Rh₄SbTe₃ (space group P6₃/mmc) was studied in DFT (r2SCAN), where its shear modulus equals 44 GPa and its Young's modulus equals 119 GPa.